First-principles data

DFT-LDA run on antipolar orthorhombic (Pbca) ZrO2 co-doped with 6.25 cat.% La and 6.25 cat.% Nb, clamped to the polar phase's (001) plane at +2% biaxial strain, in its own lowest orientation, one quasi-random Zr28La2Nb2O64 cell (remark: not checked against measurements) finished: energy relative to the polar Pca21 film = -16.2 meV per formula unit
r2SCAN+rVV10 run on tetragonal (P42/nmc) Hf0.5Zr0.5O2 with Gd on 12.5% of the cation sites and compensating vacancies on 3.12% of the O sites, clamped to the polar phase's (001) plane at -2% biaxial strain, in its own lowest orientation, one quasi-random Hf14Zr14Gd4O62 cell (remark: this method missed its lab check; the tetragonal cell is distorted, and is tetragonal only on average; nearer to cubic than to tetragonal) finished: energy relative to the polar Pca21 film = -35.1 meV per formula unit
HSE06 on r2SCAN+rVV10 geometries run on La-doped antipolar orthorhombic Pbca HfO2 with 6.25% La on the cation sites and 1.56% charge-compensating O vacancies on the O sites, clamped to the polar phase's (001) plane at +1% biaxial strain, in its own lowest orientation, one quasi-random Hf30La2O63 cell (remark: not checked against measurements) finished: energy relative to the polar Pca21 film = -4.4 meV per formula unit
DFT (PBEsol) run on O-deficient, Be-doped monoclinic ZrO2 (P21/c), 3.12% of cation sites holding Be and 1.56% of O sites empty for charge neutrality, clamped to the polar phase's (001) plane at 0% biaxial strain, in its own lowest orientation, one quasi-random Zr31BeO63 cell (remark: not checked against measurements) finished: energy relative to the polar Pca21 film = -55.9 meV per formula unit
DFT (PBEsol) run on Sc-doped antipolar orthorhombic Pbca HfO2 with 6.25% Sc on the cation sites and 1.56% charge-compensating O vacancies on the O sites, clamped to the polar phase's (111) plane at +3% biaxial strain, in its own lowest orientation, one quasi-random Hf30Sc2O63 cell (remark: not checked against measurements) finished: energy relative to the polar Pca21 film = 8.9 meV per formula unit
HSE06 on r2SCAN+rVV10 geometries run on Hf0.5Zr0.5O2 (T phase, P42/nmc symmetry), clamped to the polar phase's (101) plane at +2% biaxial strain, in its own lowest orientation, one quasi-random Hf16Zr16O64 cell (remark: the same calculation in r2SCAN+rVV10 missed its lab check; the tetragonal cell is distorted, and is tetragonal only on average) finished: energy relative to the polar Pca21 film = 37.3 meV per formula unit
r2SCAN meta-GGA run on In-doped antipolar orthorhombic Pbca ZrO2 with 6.25% In on the cation sites and 1.56% charge-compensating O vacancies on the O sites, clamped to the polar phase's (111) plane at -2% biaxial strain, in its own lowest orientation, one quasi-random Zr30In2O63 cell (remark: not checked against measurements) finished: energy relative to the polar Pca21 film = -11.4 meV per formula unit
DFT-LDA run on antipolar orthorhombic Pbca Hf0.5Zr0.5O2 with a cerium cation fraction of 6.25%, clamped to the polar phase's (001) plane at +3% biaxial strain, in its own lowest orientation, one quasi-random Hf15Zr15Ce2O64 cell (remark: not checked against measurements) finished: energy relative to the polar Pca21 film = -24.3 meV per formula unit